| Crystal | Method | Root mean square displacement (RMSD) of oxygen atoms along a single axis at 0 K [pm] | Root mean square displacement (RMSD) of oxygen atoms along a single axis at 300 K [pm] | Root mean square displacement (RMSD) of magnesium atoms along a single axis at 0 K [pm] | Root mean square displacement (RMSD) of magnesium atoms along a single axis at 300 K [pm] | Root mean square displacement (RMSD) of molybdenum atoms along a single axis at 0 K [pm] | Root mean square displacement (RMSD) of molybdenum atoms along a single axis at 300 K [pm] |
|---|---|---|---|---|---|---|---|
| beta-MgMoO4 | r²SCAN | 6.5 | 12.0 | 5.1 | 8.2 | 3.5 | 7.6 |